α-cristobalite SiO2(101) with 4.9 single silanols per nm², reaction O-Fe(C5H5)* + N2H4 → O-Fe(NHNH2)* + CpH (co-reactant's ligand exchange; following O-H* + FeCp2 → O-Fe(C5H5)* + CpH; the grafted Fe is bonded to one O and one OH of the surface), 1.63 nm² cell | HSE06-D3(BJ)//r2SCAN+rVV10 (remark: not checked against measurements) | reactant adsorption energy (negative if bound) -1.11 eV | overall reaction energy, from separated reactants to separated products 0.71 eV | E(separated products, best site found) − E(separated reactants) 0.55 eV | reaction energy from separated reactants to adsorbed products, before desorption -0.07 eV | energy cost of desorbing the gaseous product from the surface 0.78 eV